First-principles data

SevenNet-l3i5 (machine-learned potential) run on LiLuNiSn (space group F4̄3m), biaxial ε∥ = -1%, (001) plane (remark: without LO-TO splitting) finished: highest zone-center phonon frequency = 376 cm-1
DFT-PBEsol run on Na₃PTe₄ (space group I4̄3m) (remark: without LO-TO splitting) finished: highest zone-center phonon frequency = 326 cm-1